Task: estimate the DD-r2SCANH with spin-orbit coupling result for Cs2GaNaP2 in Ibam.
Answer: energy by which the lowest direct gap exceeds the band gap with the DD-r2SCANH functional 0.06 eV

Q: What does DD-r2SCANH with spin-orbit coupling give for Cs2O7S2 in C2?
A: The energy by which the lowest direct gap exceeds the band gap with the DD-r2SCANH functional is 0.02 eV.

Q: What does DD-r2SCANH with spin-orbit coupling give for Cs2Sn2Se2S3 in P-43m?
A: The energy by which the lowest direct gap exceeds the band gap with the DD-r2SCANH functional is 0.00 eV.

Task: estimate the DD-r2SCANH with spin-orbit coupling result for Cl7Cs3Sr2 in I4/mmm.
Answer: energy by which the lowest direct gap exceeds the band gap with the DD-r2SCANH functional 0.08 eV

Task: estimate the DD-r2SCANH with spin-orbit coupling result for Ni2S6Zr3 in R3.
Answer: energy by which the lowest direct gap exceeds the band gap with the DD-r2SCANH functional 0.58 eV

Q: What does DD-r2SCANH with spin-orbit coupling give for CuGa2PN4 in I-4?
A: The energy by which the lowest direct gap exceeds the band gap with the DD-r2SCANH functional is 0.38 eV.

Q: What does DD-r2SCANH with spin-orbit coupling give for Rb2LiIrF6 in Fm-3m?
A: The energy by which the lowest direct gap exceeds the band gap with the DD-r2SCANH functional is 0.00 eV.

Q: What does DD-r2SCANH with spin-orbit coupling give for Cs2NaIrF6 in P-3m1?
A: The energy by which the lowest direct gap exceeds the band gap with the DD-r2SCANH functional is 0.00 eV.